Calculated properties

compound; space group; case; theory; remark; result
NiSi; Pnma; vacancy-assisted Be migration, on Si's site, paired with a vacancy of Si, axes b < a < c; DFT (r2SCAN); "not checked against measurements; activation energies built on it missed their lab check"; "migration barrier (along [010]) 0.90 eV; upper bound on the migration barrier (in all three dimensions) 1.48 eV; top of the highest hop in which the guest moves (above the lowest guest-vacancy pair) 0.90 eV"
AlOs; Pm-3m; vacancy-assisted Zr migration, on Al's site, paired with a vacancy of Al; PBEsol on r²SCAN geometries; "not checked against measurements; an upper bound; activation energies built on it missed their lab check"; "migration barrier (in all three dimensions) 4.04 eV; top of the highest hop in which the guest moves (above the lowest guest-vacancy pair) 4.02 eV"
NTi; Fm-3m; vacancy-assisted Hf migration, on Ti's site, paired with a vacancy of Ti; RPBE on r²SCAN geometries; "not checked against measurements; activation energies built on it missed their lab check"; "migration barrier (in all three dimensions) 4.39 eV; top of the highest hop in which the guest moves (above the lowest guest-vacancy pair) 4.39 eV"
Ag; Fm-3m; Rh migration by the vacancy mechanism, on Ag's site, paired with a vacancy of Ag; PBEsol on r²SCAN geometries; not checked against measurements; "migration barrier (in all three dimensions) 1.32 eV; top of the highest hop in which the guest moves (above the lowest guest-vacancy pair) 1.32 eV; solute-vacancy binding energy (positive if they attract) 0.02 eV"
NV2; P-31m; Pd interstitial migration; RPBE on r²SCAN geometries; not checked against measurements; "migration barrier (within the (001) plane) 1.85 eV; migration barrier (in all three dimensions) 2.89 eV; solution energy at the highest saddle (against bulk Pd) 6.77 eV"
Re; P63/mmc; vacancy-assisted Mg migration, on Re's site, paired with a vacancy of Re; DFT (r2SCAN); not checked against measurements; "migration barrier (within the (001) plane) 1.71 eV; upper bound on the migration barrier (in all three dimensions) 1.85 eV; top of the highest hop in which the guest moves (above the lowest guest-vacancy pair) 0.82 eV; solute-vacancy binding energy (positive if they attract) 0.22 eV"
CW2; P-31m; Na interstitial migration; PBEsol on r²SCAN geometries; not checked against measurements; "migration barrier (within the (001) plane) 1.45 eV; migration barrier (in all three dimensions) 2.99 eV; solution energy at the highest saddle (against bulk Na) 7.93 eV"
AlRh; Pm-3m; vacancy-assisted Ag migration, on Rh's site, paired with a vacancy of Rh; DFT (r2SCAN); "not checked against measurements; an upper bound; activation energies built on it missed their lab check"; "migration barrier (in all three dimensions) 3.50 eV; top of the highest hop in which the guest moves (above the lowest guest-vacancy pair) 2.30 eV"